α-cristobalite SiO2(101) with 4.9 OCH3 per nm², surface C atom (bonded to 3 H, and to C of the adsorbate; 1.6 Å above the adsorbate-free surface's top heavy atom) beside reacted AlMe3 (split into C2H6Al (on O) and C2H6 (with CH3 from the slab, with no bond to the surface)), coverage 0.61 per nm²; HSE06 ΔSCF on r²SCAN+rVV10 geometries (remark: its lab check passed, but had no case like this; other products may be lower); binding energy E$_{b}$ of the carbon 1s level with respect to the vacuum level of the surface without adsorbates (calibrated to one measured line) 289.44 eV